{"compound": "rutile MgF2", "space_group": "P42/mnm", "system": "interstitial H", "method": "r²SCAN with HSE06 band edges", "remark": "further charges may be stable", "emission width at 300 K (hole capture at charge -1) [eV]": 1.05}